Calculated properties

Q: What does r2SCAN+SOC give for the rhombohedral RbCrSe$_{2}$(11$\bar{2}$0) surface [R3m] (3.8 Å film)?
A: The work function Φ is 3.48 eV.

Task: estimate the vdW-DF-cx result for the rhombohedral Ag$_{3}$Cu(11$\bar{2}$0) surface [R$\bar{3}$m] (5.6 Å film).
Answer: work function Φ 4.04 eV

Task: estimate the hybrid DFT (HSE06) result for the tetragonal Fe$_{4}$Pd$_{5}$(100) surface [I4/mmm] (8.0 Å film).
Answer: work function Φ 4.27 eV

Q: What does r2SCAN+SOC give for the orthorhombic NbV$_{2}$W$_{3}$Mo$_{6}$(010) surface [Cmmm] (4.7 Å film)?
A: The work function Φ is 3.97 eV.

Task: estimate the mBEEF result for a two-dimensional crystal of PdZrWSe$_{6}$ (remark: doubtful).
Answer: work function Φ 5.82 eV

Task: estimate the hybrid DFT (HSE06) result for a (110) film of CaSc4Pd5 (about 9 Å thick (on the ordered crystal's own axes)).
Answer: work function Φ 3.40 eV

Task: estimate the DFT (r2SCAN) result for the tetragonal V$_{2}$WRh(110) surface [P4/mmm] (6.4 Å film).
Answer: work function Φ 4.68 eV

Q: What does hybrid DFT (HSE06) give for the tetragonal Fe$_{3}$Pt$_{2}$Ni$_{5}$(110) surface [P4/mmm] (3.7 Å film) (remark: doubtful: the run may have ended in a false, metastable or unconverged electronic or spin state)?
A: The work function Φ is 4.68 eV.

Q: What does DFT (LDA) give for the rhombohedral Sr$_{2}$PdZn(11$\bar{2}$0) surface [R3m] (4.4 Å film) (remark: doubtful)?
A: The work function Φ is 1.86 eV.

Q: What does DFT (PBEsol) give for a (100) surface slab of YPd$_{2}$Au$_{8}$ (about 7 Å thick (on the ordered crystal's own axes), with Li for the outermost Au)?
A: The work function Φ is 4.03 eV.

Task: estimate the DFT (PBEsol) result for a (100) surface slab of In$_{8}$Se (about 11 Å thick, with Al for the outermost In).
Answer: work function Φ 4.13 eV

Task: estimate the DFT (r2SCAN) result for the monoclinic Ba$_{4}$SrAu(010) surface [P2$_{1}$/m] (8.4 Å film).
Answer: work function Φ 2.28 eV

Task: estimate the r2SCAN+SOC result for the orthorhombic NbW$_{3}$Mo(010) surface [Fmm2] (4.5 Å film).
Answer: work function Φ 4.64 eV

Q: What does DFT (PBEsol) give for the orthorhombic NbW(010) surface [Cmmm] (11.3 Å film)?
A: The work function Φ is 4.69 eV.

Q: What does DFT (r2SCAN) give for the (010) surface of Au3GaSn [P21/m] (4.2 Å film)?
A: The work function Φ is 4.48 eV.

Q: What does vdW-DF-cx give for the tetragonal LaYBi(100) surface [I4/mmm] (8.9 Å film)?
A: The work function Φ is 2.36 eV.

Task: estimate the DFT (PBEsol) result for the tetragonal Ta$_{5}$Ru$_{3}$(110) surface [P4/mmm] (6.7 Å film).
Answer: work function Φ 4.51 eV

Task: estimate the DFT (PBEsol) result for the (100) surface of HfNb2Sn [P21/m] (12.7 Å film).
Answer: work function Φ 3.94 eV

Q: What does BEEF-vdW give for the (001) surface of TaNb2Ge6 [C222] (20.2 Å film)?
A: The work function Φ is 4.46 eV.

Task: estimate the DFT (r2SCAN) result for the rhombohedral Ti$_{2}$NbMoC$_{4}$(11$\bar{2}$0) surface [R$\bar{3}$m] (4.6 Å film).
Answer: work function Φ 4.04 eV

Q: What does DFT (PBEsol) give for the orthorhombic RhNi$_{3}$Si$_{2}$(010) surface [Pmc2$_{1}$] (13.8 Å film)?
A: The work function Φ is 4.72 eV.

Task: estimate the HSEsol result for the (010) surface of MnFeS3 [P21/m] (9.7 Å film) (remark: doubtful: this k-mesh is coarse for a metal).
Answer: work function Φ 5.62 eV

Task: estimate the SG4 result for the (010) surface of Ta10Nb3 [P-1] (16.2 Å film).
Answer: work function Φ 3.82 eV

Task: estimate the DFT (PBEsol) result for the (100) surface of MoIr5 [C2/m] (12.2 Å film).
Answer: work function Φ 4.95 eV

Q: What does DFT (r2SCAN) give for a (001) surface slab of La$_{4}$GeSb (about 9 Å thick (on the ordered crystal's own axes), with Bi for the outermost Sb)?
A: The work function Φ is 3.52 eV.

Task: estimate the HSE03 result for the (100) surface of HfTi4MoN6 [C2/m] (13.6 Å film).
Answer: work function Φ 3.44 eV

Task: estimate the GAM result for the (110) surface of Nb8W [I4/mmm] (13.8 Å film).
Answer: work function Φ 4.38 eV

Task: estimate the DFT (PBEsol) result for the (10-10) surface of Sc6ZnTe2 [P-62m] (13.3 Å film).
Answer: work function Φ 3.52 eV

Q: What does GAM give for the cubic Nb$_{2}$VMo(110) surface [Fm$\bar{3}$m] (6.7 Å film)?
A: The work function Φ is 4.47 eV.

Q: What does DFT (PBEsol) give for the (001) surface of YNiAu [P21/c] (10.3 Å film)?
A: The work function Φ is 3.94 eV.

Q: What does optB88-vdW give for the monoclinic Hf$_{5}$TiN$_{5}$(100) surface [C2/m] (4.7 Å film)?
A: The work function Φ is 3.61 eV.

Task: estimate the DFT (r2SCAN) result for the rhombohedral ScCu$_{4}$P$_{2}$(11$\bar{2}$0) surface [R$\bar{3}$m] (9.8 Å film).
Answer: work function Φ 4.44 eV